When neutral As_Ga (site 4 of 6) in Ga6NPAs4 [Cm, no. 8] (36-atom cell, from the pure elements) is calculated with HSE06 (remark: doubtful: it includes the strain energy of another functional's geometry), the formation energy E_f is 1.60 eV.
We ran DD-RSH-CAM on As_P in Ga3NP2 [Imm2, no. 44] (1 in 10) and found that its computed largest gap near EF is 1.019 eV and its computed HOMO-LUMO gap is 1.019 eV.
We ran r2SCAN on the (11-20) facet of KOsF6 [R-3, no. 148] (7.5 Å film) and found that its EA is 5.92 eV.
We ran HSE06 on neutral O_i in Ga3Al2B3P8 [P222, no. 16] (32-atom cell, from the pure elements) (remark: doubtful: it includes the strain energy of another functional's geometry) and found that its formation energy E_f is -1.95 eV.
When the (110) surface of BaPdGe [P213] (14.3 Å film) is calculated with PET-OMat-S (machine-learned potential), the specific surface energy is 0.60 J/m2.
We ran HISS on S substituting for Te (next to 1 Ge and 2 Sb) in a sheet of GeSbTe3 (8.33% S) and found that its DOS within ~0.4 eV of EF is 0.401 states/eV per atom.
When Al_Ga in Ti3Ga2O [P4_132, no. 213] (1 in 8) is calculated with vdW-DF2 (remark: doubtful: it includes the strain energy of another functional's geometry), the ΔE_sub is -0.51 eV.
We ran rVV10 on Sr2PtZn3Ga4 [P-4m2, no. 115] and found that its DOS within ~0.4 eV of EF is 0.451 states/eV per atom.